First-principles data

| compound | symmetry | case | functional | result |
|---|---|---|---|---|
| bismuth orthoborate (BiBO3) | P2_1/c, monoclinic | - | r²SCAN+rVV10 | bulk modulus 71 GPa |
| Ta2AsS10 | P2_12_12, orthorhombic | - | r²SCAN+D4 | net spin moment 0.00 μB/atom |
| L12 Rh3Ta | - | - | r²SCAN, quasi-harmonic to first order | mean linear thermal expansion coefficient at 300 K from r2SCAN 7.48 ×10⁻⁶ K⁻¹; linear thermal expansivity α averaged from 300 K to 1000 K using the r2SCAN meta-GGA 7.9 ×10⁻⁶ K⁻¹; Grüneisen γ (300 K, r²SCAN) 2.30; isochoric temperature derivative of pressure at 300 K from r2SCAN 6.33 MPa/K |
| Bi2GeS4 | R-3m, rhombohedral | - | rev-vdW-DF2 | calculated band gap 0.66 eV |
| SnGa2CaAs4 | I-42m, tetragonal | - | HSEsol | calculated band gap 0.85 eV |
| Mg2GeSiN4 | I-42m, tetragonal | - | DFT-r2SCAN | bulk modulus 182 GPa |
| (112)-oriented Pd6FeTi surface | P4/mmm, tetragonal | - | r²SCAN+rVV10 | workfunction 4.93 eV |
| praseodymium diphosphide (PrP2) | P2_1/c, monoclinic | - | r²SCAN+rVV10 | shear modulus G 52 GPa; Young modulus 129 GPa |
| Hg3Cs2I8 | Cm, monoclinic | - | r²SCAN+rVV10 | E_f -0.80 eV per atom |
| GaInZnSe4 | I-4, tetragonal | gap: own, wavelength: 589, thickness: 500 | DFT-r2SCAN | calculated offset of the absorption edge above Eg 0.04 eV; calculated Kane energy parameter of the lowest vertical band-to-band transition 6.74 eV; real refractive index (589 nm) 2.75; birefringence at a wavelength of 589 nm 0.005 |
| HgPt5P | P4/mmm, tetragonal | - | DFT-PBEsol | net spin moment 0.00 μB/atom |
| ScRbS2 | P6_3/mmc, hexagonal | - | GW (G0W0@r²SCAN) | calculated band gap 3.56 eV |
| HfTe5 | Cmcm | - | DFT-r2SCAN | hyperbolic window width ΔE 0.00 eV; metric chroma (C*) 7; lightness in CIE L*a*b* colour space 72; red–green coordinate a* 1; b* 7; solar absorptivity of a planar surface 52 % |
| ZrY3O | Pm-3m, cubic | - | DFT-r2SCAN | fraction of the positive contribution to thermal expansion canceled by modes with negative Grüneisen parameters at 300 K (r2SCAN) 2 %; r2SCAN full-QHA average linear CTE at 300 K 12.0 ×10⁻⁶ K⁻¹ |
| SnGa4Sb2Te | I-4, tetragonal | - | HSEsol | E_f -0.20 eV per atom |
| (110)-oriented tetragonal thallium indium ditelluride surface | - | - | r²SCAN+rVV10 | γ_surf 0.31 J/m2 |